Computed values

crystal & system & method & change in formation energy at a hydrostatic volume change of -1.5% (charge 0) [meV] & change in formation energy at a hydrostatic volume change of +1.5% (charge 0) [meV] & change in formation energy at -2% biaxial strain in the (001) plane in the most favourable orientation (charge 0) [meV] & change in formation energy at +2% biaxial strain in the (001) plane in the most favourable orientation (charge 0) [meV] & change in formation energy at -1% strain under uniaxial stress along [110] in the most favourable orientation (charge 0) [meV] & change in formation energy at +1% strain under uniaxial stress along [110] in the most favourable orientation (charge 0) [meV] \\
\hline
germanium & substitutional Al complexed with substitutional As, in its lowest form at each charge & DFT-HSE06 & 18 & -18 & 26 & -35 & 5 & -10 \\